We ran DFT (r2SCAN) on an In atom (bonded to 5 O; to 6 O without the defect; 3.20 Å from the defect) at an O vacancy holding two H (charge 0; as two H on metals; the missing O was bonded to 2 In and 1 Zn; nearest metals In at 2.1 Å, In at 2.5 Å, Zn at 2.5 Å, Zn at 2.6 Å and Zn at 3.7 Å) in low-density a-InGaZnO$_{4}$ model with ρ = 4.75 g·cm⁻³ (remark: not checked against measurements; a learned potential made the glass; with the core hole its sign may differ) and found that its In 1s BE shift (initial state only) vs. mean In BE of the defect-free film is 0.56 eV and its change in the atom's initial-state In 1s binding energy on introducing the defect is 0.07 eV.